DFT results

According to vdW-DF3-opt2, Au$_{\mathrm{Cu}}$ in NiAs-type SnCu (1-in-16 replacement) has a mean density of states in a window of roughly ±0.4 eV centred on E$_{F}$ of 0.307 states/eV per atom. At the DFT-r2SCAN level, Co$_{\mathrm{i}}^{0}$ in tetragonal CaRuCoSi$_{2}$ in I$\bar{4}$m2 (25-atom host supercell) shows a mean density of states in a window of roughly ±0.4 eV centred on E$_{F}$ of 0.499 states/eV per atom. According to DFT-r2SCAN, cubic Ca$_{4}$CdAg$_{3}$ in Im$\bar{3}$m has a mean density of states in a window of roughly ±0.4 eV centred on E$_{F}$ of 0.676 states/eV per atom and a mixing enthalpy with respect to Pm$\bar{3}$m CaAg and Pm$\bar{3}$m CaCd of 15.27 meV atom⁻¹. According to r2SCAN+D3(BJ), Nb4SbSe8 in F-43m has a mean density of states in a window of roughly ±0.4 eV centred on E$_{F}$ of 0.638 states/eV per atom.